DFT results

## PdTa4 (Fmmm)
MACE-MPA-0 (machine-learned potential) results
remark: without LO-TO splitting
highest optical phonon frequency at Γ: 140 cm⁻¹

## VMo4N4 (I4/m)
PET-OMat-S (machine-learned potential) results
remark: without LO-TO splitting
highest optical phonon frequency at Γ: 551 cm⁻¹

## Y2P (P4/nmm)
PET-MAD-S 1.6 (machine-learned potential) results
remark: without LO-TO splitting
highest optical phonon frequency at Γ: 248 cm⁻¹

## CH2ClI (Pna21), 4 GPa
rVV10 results
remark: without LO-TO splitting
highest optical phonon frequency at Γ: 3140 cm⁻¹

## Zn4Mg4S7Se (P3m1)
DFT (PBEsol) results
remark: without LO-TO splitting
highest optical phonon frequency at Γ: 406 cm⁻¹

## Al6ScCa (P4/mmm)
PET-OMat-S (machine-learned potential) results
remark: without LO-TO splitting
highest optical phonon frequency at Γ: 313 cm⁻¹

## Fe2TaSc2 (Cmmm)
MACE-MPA-0 (machine-learned potential) results
remark: without LO-TO splitting
highest optical phonon frequency at Γ: 265 cm⁻¹

## In2AsB2P5 (I-4m2)
DFT (PBEsol) results
remark: without LO-TO splitting
highest optical phonon frequency at Γ: 685 cm⁻¹

## Rh2Nb (P63/mmc)
SevenNet-l3i5 (machine-learned potential) results
remark: without LO-TO splitting
highest optical phonon frequency at Γ: 362 cm⁻¹

## CaRhPdGe2 (I-4m2)
PET-OMat-S (machine-learned potential) results
remark: without LO-TO splitting
highest optical phonon frequency at Γ: 225 cm⁻¹

## Sn2Zr2S7Se (Cm)
MACE-MPA-0 (machine-learned potential) results
remark: without LO-TO splitting
highest optical phonon frequency at Γ: 307 cm⁻¹

## RhTiLiGe (F-43m)
DFT (PBEsol) results
remark: without LO-TO splitting
highest optical phonon frequency at Γ: 440 cm⁻¹

## Al3Co2Nb3 (P-62m)
HSE06 hybrid DFT results
remark: without LO-TO splitting
highest optical phonon frequency at Γ: 332 cm⁻¹

## Pb3Hg2Sn3S8 (Cm)
PET-OMAD-S (machine-learned potential) results
remark: without LO-TO splitting
highest optical phonon frequency at Γ: 232 cm⁻¹

## V3Si5C8 (P3m1)
MACE-MPA-0 (machine-learned potential) results
remark: without LO-TO splitting
highest optical phonon frequency at Γ: 732 cm⁻¹

## C4H14F2CoN2O6 (P21/c)
PET-OMat-S (machine-learned potential) results
remark: without LO-TO splitting
highest optical phonon frequency at Γ: 3687 cm⁻¹

## Zn4AuAgPt6 (I4/mmm)
PET-OMat-S (machine-learned potential) results
remark: without LO-TO splitting
highest optical phonon frequency at Γ: 210 cm⁻¹

## ZnNi6Ti (P-6m2)
SevenNet-l3i5 (machine-learned potential) results
remark: without LO-TO splitting
highest optical phonon frequency at Γ: 282 cm⁻¹

## Mn2CrIr2CuGa2 (P-4m2)
MACE-MPA-0 (machine-learned potential) results
remark: without LO-TO splitting
highest optical phonon frequency at Γ: 239 cm⁻¹

## Mo6Ti (Fmmm)
DFT (PBEsol) results
remark: without LO-TO splitting
highest optical phonon frequency at Γ: 262 cm⁻¹

## HgMgCa2As4 (I-4m2)
PET-MAD-S 1.6 (machine-learned potential) results
remark: without LO-TO splitting
highest optical phonon frequency at Γ: 268 cm⁻¹

## BaRhCoSn2 (P4/nmm)
SevenNet-l3i5 (machine-learned potential) results
remark: without LO-TO splitting
highest optical phonon frequency at Γ: 191 cm⁻¹

## Li2Pd3Sr (P6/mmm)
DFT (PBEsol) results
remark: without LO-TO splitting
highest optical phonon frequency at Γ: 466 cm⁻¹

## C15H10O2 (P-1), 0.5 GPa
HSE06+D3(BJ) results
remark: doubtful: the cell isn't fully relaxed; without LO-TO splitting
highest optical phonon frequency at Γ: 3264 cm⁻¹

## AlB2-type VB2 (P6/mmm), -2.4% biaxial strain parallel to (0001)
r2SCAN meta-GGA results
remark: without LO-TO splitting
highest optical phonon frequency at Γ: 1034 cm⁻¹

## Mg2Cd2Se3Te (C2)
PET-MAD-S 1.6+D3(BJ) (machine-learned potential) results
remark: without LO-TO splitting
highest optical phonon frequency at Γ: 294 cm⁻¹

## alpha-NbO2, 1.5 GPa
DFT (PBEsol) results
remark: without LO-TO splitting
highest optical phonon frequency at Γ: 757 cm⁻¹

## Cs2U2O7 (C2/m), +2.25% biaxial strain in the (001) plane
DFT (PBEsol) results
remark: without LO-TO splitting
highest optical phonon frequency at Γ: 774 cm⁻¹

## Mn2CoMgB (P4/mmm)
PET-OMat-S (machine-learned potential) results
remark: without LO-TO splitting
highest optical phonon frequency at Γ: 691 cm⁻¹

## Al4AgPtSc2 (Amm2)
SevenNet-0 (machine-learned potential) results
remark: without LO-TO splitting
highest optical phonon frequency at Γ: 362 cm⁻¹

## VBPO (P4/nmm)
SevenNet-0 (machine-learned potential) results
remark: doubtful: it relaxed to a cell whose proportions differ from the given one's by over 8%; without LO-TO splitting
highest optical phonon frequency at Γ: 614 cm⁻¹

## Na6Si2O7 (P2/c)
SevenNet-0 (machine-learned potential) results
remark: without LO-TO splitting
highest optical phonon frequency at Γ: 928 cm⁻¹